C7H7Br in No. 4
functional: r²SCAN+rVV10
electron effective mass: 3.50 electron masses

KHo2CuSe4 in Cmcm
functional: r²SCAN+rVV10
electron effective mass: 0.60 electron masses

Tl2MnIn2Cl6 in C2/m
functional: r²SCAN+U+rVV10
electron effective mass: 0.60 electron masses

NiCrF6 in No. 148
functional: r²SCAN+U
electron effective mass: 16.00 electron masses

ScAlCr2O6 in No. 146
functional: r²SCAN+U
electron effective mass: 2.50 electron masses

SrCu(SeO3)2 in No. 15
functional: r²SCAN
electron effective mass: 36.00 electron masses

Ra2HgO2I2 in No. 12
functional: r²SCAN+rVV10
electron effective mass: 0.40 electron masses

MnBC5O5Cl2 in Fdd2
functional: r²SCAN+U+rVV10
electron effective mass: 2.90 electron masses

C4H14MgN2O10P2 in No. 4
functional: r²SCAN+rVV10
electron effective mass: 28.00 electron masses

Ga2AlAsSe3 in No. 8
functional: r²SCAN+rVV10
electron effective mass: 0.15 electron masses

La2GeAt2 in No. 166
functional: r²SCAN+rVV10
electron effective mass: 0.47 electron masses

C12H19N3O2 in No. 2
functional: r²SCAN+rVV10
electron effective mass: 8.10 electron masses

Li3Cr2TiSe6 in No. 12
functional: r²SCAN
electron effective mass: 1.70 electron masses

La2ZnMnO6 in R-3
functional: r²SCAN+U
electron effective mass: 1.40 electron masses

KNa2TlF6 in No. 146
functional: r²SCAN
electron effective mass: 0.91 electron masses

CrAsSe3 in Pnma
functional: r²SCAN+rVV10
electron effective mass: 0.41 electron masses